Computed values

We ran DFT-r2SCAN on C on Ga's site at the As core of the perfect 60° dislocation in GaAs (F-43m) (Burgers vector 1/2⟨110⟩, line along ⟨110⟩, glide plane (111), core structure: glide set, with a 5/7 ring and a single period, one defect per 16.0 Å of line) and found that its d$_{min}$(C–X) in bulk, X = any neighboring atom, charge state +1 is 2.11 angstrom and its Löwdin partial charge of C in the bulk for the +1 charge state is -0.46 e.
When interstitial C at the prismatic ⟨a⟩ edge dislocation in Ti (P63/mmc) (Burgers vector 1/3⟨11-20⟩, line along [0001], glide plane (1-100), one defect per 9.2 Å of line) is calculated with DFT-PBEsol, the shortest interatomic distance to C at the core is 2.07 angstrom, the q_Löwdin(C) at the dislocation core is -0.89 e, the core-centre distance of the minimum-energy site is 6.8 angstrom and the ΔV/V (Voronoi) of its most favorable site in the clean core is 4.0 %.
We ran DFT-r2SCAN on C on Al's site at the threading mixed (a+c) dislocation in AlN (P63mc) (Burgers vector 1/3⟨11-23⟩, line along [0001], glide plane (1-100), lowest core structure found, one defect per 10.0 Å of line) and found that its d$_{min}$(C–X) in bulk, X = any neighboring atom, charge state +1 is 1.57 angstrom and its Löwdin partial charge of C in the bulk for the +1 charge state is 0.46 e.